β-Ga2O3(010) slab with a fluorinated surface holding 11.6 F per nm², ligand transfer F* + B(CH3)3 → CH3* + BF(CH3)2, which hands CH3 to a top Ga atom (originally bonded to 3 F and 2 O), surface unit cell of 1.37 nm²
functional: transition-state theory on rev-vdW-DF2//r²SCAN+rVV10
remark: r2SCAN+rVV10 missed its lab check on barriers; the surface is metastable, as it has a lower form
log10 of the rate constant of crossing the barrier in s⁻¹ (from the adsorbed state, 150 °C): 7.9
log10 of the rate constant of crossing the barrier in s⁻¹ (from the adsorbed state, 250 °C): 8.8
log10 of the rate constant of crossing the barrier in s⁻¹ (from the adsorbed state, 350 °C): 9.3

a-HfO2 on monolayer WS2, O atom (bonded to 2 Hf at 1.94 to 1.99 Å with an angle of 107°; 2.5 Å from the defect's centre; 1.1 Å into the amorphous HfO2 from the interface) at an O vacancy (charge 0; 3.2 Å into the amorphous HfO2 from the interface) in a stack
functional: PBEsol ΔSCF on HSE06+D3(BJ) geometries
remark: atoms' shifts narrowly missed their lab check; one small model of the interface
core-level O 1s binding-energy shift (relative to the mean line inside the amorphous HfO2 without the defect): -0.94 eV
initial-state part of the O 1s shift (relative to the mean line inside the amorphous HfO2 without the defect): -0.54 eV
final-state (screening) part of the O 1s shift (relative to the mean line inside the amorphous HfO2 without the defect): -0.40 eV

Mo segregated at the Σ9 (114)[1-10] symmetric tilt grain boundary in fcc Rh, solute on the Rh site 0.7 Å away from the interface plane, boundary area of 1.23 nm² per solute atom
functional: r²SCAN
remark: this method missed its lab check
segregation energy from a substitutional site in bulk Rh (negative if bound): -0.03 eV

a-Ga-Zn-O (cation ratio Ga:Zn = 1:1), O atom (bonded to 2 Ga and 1 Zn; 2.76 Å from the defect) at an O vacancy holding one H (charge +1; as H on metal; the missing O was bonded to 2 Ga and 1 Zn; nearest metals Ga at 1.8 Å, Ga at 2.7 Å, Zn at 3.0 Å, Zn at 3.5 Å and Ga at 3.6 Å)
functional: r²SCAN
remark: such values missed their lab check; a learned potential made the glass
quadrupole coupling C_Q of ¹⁷O: 4.83 MHz
field-gradient asymmetry η: 0.52

Ru substituting for Sc at the coincidence interface of Al3Sc(111) with Ti(0001), one solute atom per 0.87 nm², matched at 1:4 surface cells, rotated by 0°, Ti strained by -1.6% and -1.6%
functional: RPBE
remark: not checked against measurements; an idealized interface, with no sites tried inside the Ti
segregation energy from a substitutional site in bulk Al3Sc (negative if bound) (most stable site): -1.30 eV

dimerized Ge(100)-(2×1) slab with one Ge–SH and one Ge–H bond per dimer (all Ge–SH on the same side of the row), band of the Ge-S stretch of SH bonded to Ge (2 modes per cell) at the reacting site before the step S-H* + SiMe3(NMe2) → S-SiMe3* + HNMe2, 1.3 nm² supercell
functional: r²SCAN+rVV10
harmonic wavenumber of the band's lowest mode: 360 cm-1
harmonic wavenumber of the band's highest mode: 380 cm-1

fluorinated monoclinic HfO2(-111) surface (18.3 F/nm²), surface Hf atom (bonded to 5 F and 2 O, and to O of the adsorbate; 1.2 Å below the adsorbate-free surface's top heavy atom) beside adsorbed atomic O, coverage 0.76 × 10¹⁴ cm⁻²
functional: PBEsol ΔSCF on r²SCAN+rVV10 geometries
remark: its lab check passed, but had no case like this; the surface is metastable, as it has a lower form; its calibration, in a metal, may not carry over; a bond of the surface opens; less sure for a transition metal in a compound
core-level Hf 4f7/2 binding energy (from the vacuum level of the adsorbate-free surface, calibrated to one measured line): 24.76 eV

a-Ga-Zn-O (cation ratio Ga:Zn = 1:2), O atom (bonded to 1 Ga and 3 Zn; 3.21 Å from the defect) at interstitial H (charge +1; as a hydroxyl; nearest metals Zn at 2.2 Å, Ga at 2.5 Å, Zn at 2.5 Å, Zn at 2.9 Å and Ga at 3.0 Å)
functional: r²SCAN
remark: not checked against measurements; a learned potential made the glass; without the cell's charged background, about 0.2 eV higher per unit of positive charge; with the core hole its sign may differ
initial-state O 1s binding-energy shift (relative to its element's mean in the defect-free film): 0.03 eV
initial-state O 1s binding-energy shift (relative to the same atom without the defect): 0.05 eV

bare θ-TaN(0001), ending in Ta, ordered monolayer of the thiol C12H26S (R-SH → RS* + ½ H2, R = dodecyl), 3.84 molecules per nm², 2 per cell
functional: BEEF-vdW on rev-vdW-DF2 geometries
remark: not checked against measurements; the uncoated surface has a lower, rebuilt form
reaction energy per molecule (from the uncoated surface and the gas, negative if favourable): -3.25 eV

gas-phase reaction TaCl5 + HBr → TaBrCl4 + HCl
functional: PW6B95-D3(BJ)//ωB97X-D3(BJ)
remark: the same calculation in ωB97M-V missed its lab check on transition metals' reaction enthalpies
reaction enthalpy at 298 K: 0.8 kJ/mol

monoclinic ZrO2, Ir dopant on a Zr site (Ir_Zr), charge -2, spin 1/2, about C1 symmetry, nucleus: Zr with 7 O at 2.03 to 2.29 Å, 3.81 Å from the atom with the most spin
functional: DD-PBE0 on HSE06 geometries
remark: hardly checked against measurements for such a metal; this charge is never the stable one; the isotropic part is numerically unsure by about 3 MHz; the isotropic part lacks core polarization
isotropic ⁹¹Zr hyperfine coupling a: 4.12 MHz

dissociation of adsorbed Al(CH3CH(CH2)CH3)F into adsorbed AlF and CH3CH(CH2)CH3 on Al-terminated Ni2Al3(10-11)
functional: harmonic transition-state theory on rev-vdW-DF2
remark: this method missed its lab check on barriers
log10 of the forward rate constant in s⁻¹ (200 °C): 5.4
log10 of the forward rate constant in s⁻¹ (300 °C): 6.6
log10 of the forward rate constant in s⁻¹ (400 °C): 7.5
log10 of the backward rate constant in s⁻¹ (300 °C, per site at unit coverages): 3.2

wurtzite AlN, Be dopant on an Al site (Be_Al), charge -1, atom: Al with 4 N at 1.86 to 1.93 Å, 3.0 Å from the defect
functional: HSE06 ΔSCF on r²SCAN geometries
remark: such values missed their lab check, which had only other elements
core-level Al 2p binding-energy shift (relative to the perfect crystal): -0.59 eV

Hf diffusion along the (10-12)[1-210] symmetric tilt grain boundary in hcp Ru
functional: RPBE
remark: the same calculation in r2SCAN missed its lab check
segregation energy from its most stable site in bulk Ru (negative if bound): -0.84 eV

4H-SiC (space group P63mc), Mg–H defect pair (Mg_Si–H_i), energetically preferred configuration in each charge state
functional: r²SCAN
remark: not checked against measurements
transition level above valence band (0/-1): 0.49 eV
pressure coefficient of the transition level's height above the valence band (0/-1): 2 meV/GPa
pressure coefficient of the transition level's depth below the conduction band (0/-1): 1 meV/GPa

reactant complex of the gas-phase ligand exchange Mo(CH2CHCH2)Cp(CO)2 + Al(CH3)3 → Mo(CH3)Cp(CO)2 + Al(CH2CHCH2)(CH3)2, spin multiplicity 1
functional: r²SCAN-D4//ωB97X-D3(BJ)
remark: not checked against measurements
enthalpy at 298 K relative to the separated reactants: -25.6 kJ/mol

hydroxylated α-cristobalite SiO2(101) with 4.9 single silanols per nm², reaction O-Ru(C5H5)(CO)2* + H2O → O-Ru(OH)(CO)2* + CpH (co-reactant's ligand exchange; following O-H* + RuCpEt(CO)2 → O-Ru(C5H5)(CO)2* + C2H6; the grafted Ru is bonded to one O of the surface), surface cell area 1.63 nm²
functional: ωB97M-V//r²SCAN+rVV10
remark: r2SCAN+rVV10 missed its lab check on barriers; the path ends above the lowest product, and the step's own rise may be far lower
overall barrier (largest rise from any state to a later one, desorption included): 3.36 eV

α-In2Se3-type monolayer of In2SSe2 (S-In-Se-In-Se from the bottom), polar form: fourfold metal down, structure: reversed, fourfold metal up, lattice of the polar form
functional: r²SCAN+rVV10
remark: not checked against measurements
In-S distance (In with 6 neighbors): 2.57 Å
In-Se distance (In with 6 neighbors): 2.86 Å
shortest In-Se distance (In with 4 neighbors): 2.50 Å
longest In-Se distance (In with 4 neighbors): 2.62 Å

MgZnO2 (Pmc2₁) containing 6.6×10²⁰ cm⁻³ In dopants on Zn sites (In occupancy of 3.12% of the Zn sites), non-SOC calculation, ordered alloy host at its undoped r2SCAN lattice constants, periodic neutral impurity array
functional: r²SCAN
remark: not checked against measurements
band velocity relative to the undoped band's (corrected for the array's band folding, at the Fermi surface): 0.96
spectral weight kept by the unfolded band (at the Fermi surface): 83 %
share of the band on In (at the Fermi surface): 14 %
share of the band on the replaced atom before doping (at the Fermi surface): 1.0 %

NiCl2 adsorbed on (111)-oriented, Ni/Si-terminated NiSi after prior adsorption of 5.2 I atoms per nm², 1.16 nm² surface supercell
functional: rev-vdW-DF2
remark: this method missed its lab check on clean surfaces; the layer rearranges into a higher form than its reference, and a lower one may exist; it may split as it lands
adsorption energy (negative if bound): -2.92 eV
change in adsorption energy from the clean surface (positive if weaker): 1.22 eV

a-In-Zn-O (cation ratio In:Zn = 1:5), Zn atom (bonded to 4 O; 2.88 Å from the defect) at interstitial H (charge -1; as a hydroxyl; nearest metals Zn at 2.4 Å, Zn at 2.5 Å, Zn at 2.7 Å, Zn at 2.8 Å and In at 2.8 Å)
functional: r²SCAN
remark: such values missed their lab check; a learned potential made the glass; it may ionize in a larger cell; metals trap two of the electrons, and in HSE06 such forms are almost never as stable as charge +1; includes a lasting rearrangement of the glass
quadrupole coupling C_Q of ⁶⁷Zn: 17.8 MHz
field-gradient asymmetry η: 0.61

Fe adatom at a close-packed Ag(100) step
functional: transition-state theory on RPBE with r²SCAN+rVV10's prefactor
remark: the same calculation in r2SCAN+rVV10 missed its lab check on barriers; the adatom is metastable, as it's lower once it enters or rearranges the surface
rate per path of descending the step by a hop (25 °C): 20 s⁻¹
rate per path of descending the step by a hop (100 °C): 3700 s⁻¹
rate per path of descending the step by a hop (250 °C): 1.5e+06 s⁻¹
rate per path of descending the step by a hop (400 °C): 4.1e+07 s⁻¹

GaMe3 adsorbed on bare Re(0001), adsorbed as the whole molecule, 0.95 per square nanometre
functional: r²SCAN+rVV10
remark: at best metastable, as a reacted form is lower in r2SCAN+rVV10
net Bader charge on the adsorbate: -0.26 e
work function change on adsorption: -0.73 eV

amorphous oxide with a metal composition of In:Ga:Zn = 1:1:2, Zn atom (bonded to 4 O; 3.53 Å from the defect) at an O vacancy (charge +2; the missing O was bonded to 1 Ga and 3 Zn; nearest metals Zn at 1.7 Å, Zn at 2.4 Å, Ga at 2.4 Å, Zn at 3.0 Å and Ga at 3.3 Å)
functional: r²SCAN
remark: such values missed their lab check; a learned potential made the glass; includes a lasting rearrangement of the glass
quadrupole coupling C_Q of ⁶⁷Zn: -16.0 MHz
field-gradient asymmetry η: 0.84